Relaxed structures from a DFT study of the reaction GeH3* → GeH2* + H* (decomposition of an adsorbed fragment; the group's H moves to a surface Si atom that is three or more bonds from its site, and its Ge atom bonds to a surface Si atom that is bonded to its site) at the two atoms of one dimer (Si-GeH3 and Si-H) on otherwise clean Si(001)-2×1, strained by −1.5% in its plane

They can include metastable forms and reference structures, such as a clean host or a free molecule. Learned potentials proposed many of the starting structures, and made any amorphous part.

A slab (GeH36Si112), relaxed in r2SCAN+rVV10 with the first 64 atoms held:
149
Lattice="15.1441 0 0 0 15.1441 0 0 0 25" pbc="T T F"
H 1.893 0.771 6
H 5.679 0.771 6
H 9.465 0.771 6
H 13.251 0.771 6
H 1.893 3.015 6
H 5.679 3.015 6
H 9.465 3.015 6
H 13.251 3.015 6
H 1.893 4.557 6
H 5.679 4.557 6
H 9.465 4.557 6
H 13.251 4.557 6
H 1.893 6.801 6
H 5.679 6.801 6
H 9.465 6.801 6
H 13.251 6.801 6
H 1.893 8.343 6
H 5.679 8.343 6
H 9.465 8.343 6
H 13.251 8.343 6
H 1.893 10.587 6
H 5.679 10.587 6
H 9.465 10.587 6
H 13.251 10.587 6
H 1.893 12.129 6
H 5.679 12.129 6
H 9.465 12.129 6
H 13.251 12.129 6
H 1.893 14.373 6
H 5.679 14.373 6
H 9.465 14.373 6
H 13.251 14.373 6
Si 1.893 1.893 6.98
Si 5.679 1.893 6.98
Si 9.465 1.893 6.98
Si 13.251 1.893 6.98
Si 1.893 5.679 6.98
Si 5.679 5.679 6.98
Si 9.465 5.679 6.98
Si 13.251 5.679 6.98
Si 1.893 9.465 6.98
Si 5.679 9.465 6.98
Si 9.465 9.465 6.98
Si 13.251 9.465 6.98
Si 1.893 13.251 6.98
Si 5.679 13.251 6.98
Si 9.465 13.251 6.98
Si 13.251 13.251 6.98
Si 0 1.893 8.354
Si 3.786 1.893 8.354
Si 7.572 1.893 8.354
Si 11.358 1.893 8.354
Si 0 5.679 8.354
Si 3.786 5.679 8.354
Si 7.572 5.679 8.354
Si 11.358 5.679 8.354
Si 0 9.465 8.354
Si 3.786 9.465 8.354
Si 7.572 9.465 8.354
Si 11.358 9.465 8.354
Si 0 13.251 8.354
Si 3.786 13.251 8.354
Si 7.572 13.251 8.354
Si 11.358 13.251 8.354
Si 15.077 0.001 9.726
Si 3.846 3.787 9.731
Si 7.553 3.787 9.735
Si 11.393 3.793 9.748
Si 15.111 3.787 9.731
Si 3.802 7.566 9.718
Si 7.519 7.57 9.719
Si 11.404 7.558 9.707
Si 15.092 7.569 9.722
Si 3.843 11.366 9.715
Si 7.551 11.362 9.716
Si 11.437 11.37 9.708
Si 15.134 11.36 9.724
Si 3.811 15.141 9.736
Si 7.514 15.141 9.739
Si 11.354 15.138 9.743
Si 1.863 0.004 11.001
Si 1.91 3.788 11
Si 9.469 7.534 10.961
Si 1.873 7.574 11.004
Si 1.925 11.362 11.003
Si 9.506 11.393 10.96
Si 9.464 3.808 11.058
Si 9.422 15.118 11.058
Si 13.215 0.005 11.193
Si 5.708 3.786 11.205
Si 13.26 3.792 11.209
Si 5.651 7.557 11.171
Si 13.24 7.559 11.186
Si 5.694 11.382 11.172
Si 13.286 11.362 11.184
Si 5.66 15.135 11.217
Si 9.581 9.464 12.188
Si 1.884 1.897 12.347
Si 1.882 5.679 12.347
Si 1.921 9.469 12.349
Si 1.885 13.256 12.348
Si 9.448 1.89 12.378
Si 9.446 5.718 12.41
Si 9.396 13.206 12.409
Si 5.664 9.469 12.534
Si 5.675 1.893 12.628
Si 13.236 1.892 12.625
Si 5.672 5.686 12.626
Si 13.224 5.683 12.637
Si 13.295 9.461 12.582
Si 13.252 13.252 12.605
Si 5.69 13.239 12.651
Si 7.759 9.472 13.556
Si 11.285 9.459 13.788
Si 0.088 1.782 13.893
Si 7.655 1.784 13.926
Si 3.677 2.006 13.892
Si 11.248 2.002 13.919
Si 3.677 5.562 13.887
Si 11.222 5.64 13.922
Si 0.087 5.794 13.891
Si 0.12 9.35 13.881
Si 3.722 9.58 13.893
Si 3.681 13.138 13.89
Si 11.252 13.197 13.872
Si 0.091 13.365 13.894
Si 7.626 5.789 13.973
Si 7.651 13.243 14.007
Si 0.98 3.789 14.632
Si 2.812 7.577 14.625
Si 0.994 11.359 14.627
Si 2.789 15.142 14.632
Si 10.317 0.017 14.666
Si 8.572 3.781 14.689
Si 10.675 7.609 15.076
Si 8.285 7.793 15.092
Si 8.227 11.176 15.08
Si 10.619 11.291 15.081
Si 0.575 0.002 15.391
Si 3.195 3.786 15.394
Si 10.786 3.81 15.375
Si 0.598 7.575 15.385
Si 3.209 11.358 15.389
Si 8.116 15.121 15.396
H 11.222 7.686 16.463
H 11.2 11.265 16.455
H 5.958 9.45 16.743
Ge 7.493 9.473 16.702
H 8.019 9.471 18.143
